DD-RSH-CAM gives Sn on Se's site in rhombohedral Bi2Se3 (space group R-3m) (on the 6c site with 3 Bi neighbours at a mean 2.85 Å) (remark: this charge state isn't settled) a shortest Sn–Bi bond length, q = -1 of 3.03 Å and a Δr(Sn) from the lattice site, q = -1 of 0.58 Å.